Simulation summary

crystal & case & method & remark & a [Å] & biaxial strain Δa/a_0 of the HfS2 sheet [%] & biaxial strain Δa/a_0 of the PtS2 sheet [%] & change in the electrostatic potential offset (upper vacuum plateau minus lower) [mV] & switchable vertical polarization in 2D (half the absolute difference in areal dipole density between the two states) [pC/m] & interlayer binding energy (in AbC AcB stacking) [meV/Å²] \\
\hline
antiparallel vdW heterojunction of 1L PtS2 on 1L HfS2 during interlayer slip from AbC-AcB to AbC-BaC & sites labeled bottom to top, uppercase for anions and lowercase for cations, strained to the same lattice parameter & r2SCAN+rVV10 & not checked against measurements & 3.574 & -1.47 & 1.31 & -118.2 & 0.523 & 18.08 \\